Calculated properties

We ran r2SCAN meta-GGA on Cu3PS4 (space group I-42m) and found that its hole mass (harmonic mean over directions) is 0.483 m_e.

When ScMoV4 (space group F-43m) (keeping the ScMoCr4 lattice) is calculated with HSE06 hybrid DFT (remark: without LO-TO splitting), the highest zone-center phonon frequency is 366 cm⁻¹.

We ran HSE06 hybrid DFT on Zr2CoSi2 (space group Immm) and found that its density of states within about 0.2 eV of the Fermi level is 0.385 states/eV per atom.

When KAgAlF6 (space group C2) is calculated with DFT-LDA, the volume is 14.8 Å³ per atom.

We ran SevenNet-l3i5 (machine-learned potential) on Mg2Cd4TeSSe4 (space group C2/m) (under biaxial strain of -2.25% in the (001) plane) and found that its lowest optical phonon at the zone centre (negative if imaginary) is 42.02 cm⁻¹.

We ran WC on SnPbGe10 (space group Cm) and found that its density of states within about 0.4 eV of the Fermi level is 0.112 states/eV per atom.

When FeIr7 (space group Fm-3m) (at a pressure of 10 GPa) is calculated with HSE06 hybrid DFT (remark: not the ground state; doubtful), the density of states within about 0.2 eV of the Fermi level is 0.619 states/eV per atom.

We ran r2SCAN meta-GGA on NaAgS (space group P4/nmm) and found that its lattice constant a is 4.081 Å, its lattice constant c is 7.056 Å, its density is 4.605 g/cm³ and its mean distance to the nearest neighbour is 2.743 Å.